First-principles data

ωB97M-V/SMD//B3LYP-D4 predicts that the aqueous cleavage of the Si-O bond of Si(OH)3-OSi(OH)3 (a cluster model of SiO2) by water (helped by NH4⁺) (3 further explicit waters, etchant at 1 mol/L, associative path) (remark: this method missed its lab check; in ωB97M-V/SMD it lies below a neighboring minimum, so is no barrier from that side) has a free energy of the Si–O bond-forming transition state TS1 relative to the isolated reactants at 25 °C of 58.8 kJ/mol and a Gibbs free energy change from the isolated reactants to the second transition state (hydrogen transfer) at 25 °C of 73.9 kJ/mol.

r2SCAN on HSE06 geometries predicts that a complex of a missing zinc atom and a hydrogen interstitial (V_Zn–H_i) in monoclinic InGaZnO4 (#10) (Ga and Zn ordered in rows, charge 0, spin 1/2, about C1 symmetry, nucleus: Ga with 5 O at 1.87 to 2.11 Å, 1.89 Å from the atom with the most spin) (remark: this charge is never the stable one; the isotropic part lacks core polarization; in a test radical the isotropic part was over 25% off the all-electron value) has a ⁶⁹Ga isotropic hyperfine coupling of -92.4 MHz and an anisotropic part (A∥ − a_iso)/2 of the ⁶⁹Ga hyperfine interaction of -1.08 MHz.

PBEsol (partly with r2SCAN force constants) + T-matrix and Boltzmann transport predicts that tin at the gallium position (Sn_Ga) in cubic GaAs (charge state +1, free-carrier scattering neglected, defect concentration 1 × 10²⁰ cm⁻³) (remark: the same calculation in r2SCAN missed its lab check on dopants that give free carriers; the defect's scattering is probably a little low) has a κ_ph at T = 200 K of 44.6 W m⁻¹ K⁻¹, a κ_ph at T = 400 K of 22.0 W m⁻¹ K⁻¹ and a κ_ph at T = 600 K of 14.2 W m⁻¹ K⁻¹.

transition-state theory on r2SCAN+rVV10 gives the etch step Br2(g) → Br (on 1 Al and 1 N) + Br (on 1 Al) (Br2 breaking its Br-Br bond) on bare AlN(10-10) (0.93 nm² cell) (remark: not checked against measurements; a lower path may exist) a log₁₀[k(25 °C)/s⁻¹] for reaction from the adsorbed complex of 11.0, a log₁₀[k(250 °C)/s⁻¹] for reaction from the adsorbed complex of 11.6 and a log₁₀[k(600 °C)/s⁻¹] for reaction from the adsorbed complex of 11.9.